Crystal & Case & Functional & Remark & FWHM at 0 K of the luminescence from hole capture by a centre of charge -5 [eV] \\
\hline
ferroelectric orthorhombic hafnia & substitutional W on the Hf site (W_Hf), net spin moment: 0 μB for charge -4, 1 μB for charge -5 & HISS & one charge is never the lowest (negative U); an unsure charge correction; such values missed their lab check & 0.50 \\